transition-state theory on r2SCAN+rVV10 predicts that the reaction Mo(CO)6 → Mo(CO)5* + CO at a full inhibitor layer of (dimethylamino)dimethyl(octyl)silane (bound by SiMe2(nOct)(NMe2) + H* → SiC10H23* + C2H7N; 2.8 per nm²), less one molecule per cell, on amorphous SiO2 with 4.1×10¹⁴ OH/cm² (1.45 nm² cell, gas at 10 Pa) (remark: not checked against measurements; one patch of a glass that a learned potential made; the reference layer relaxed to a lower form; the slab has a lower form; with estimated vibrations) has a log10 of the rate constant of desorption of the gaseous product in s⁻¹ (250 °C) of 12.9 and a log10 of the reaction probability per collision (250 °C) of -14.9.